DFT results

[rev-vdW-DF2] Si₂H₆* → 2 SiH₃* at the Si-terminated tetragonal MoSi₂(112) surface covered beforehand by 5.6 I per square nanometre, slab cell with a surface area of 1.24 nm² (remark: the barrier may be far too high, as the path may not begin at the reactant's lowest pose; the surface itself rearranges; the layer rearranges into a higher form than its reference, and a lower one may exist; the search may have missed a lower arrangement of the layer): Si···Si distance in the TS, breaking bond = 2.65 Å, magnitude of the imaginary frequency at the transition state in the rigid-slab approximation = 108 1/cm, net adsorbate charge at the transition state from Bader analysis = 0.02 e, E_ZPE(TS) − E_ZPE(IS) = -0.03 eV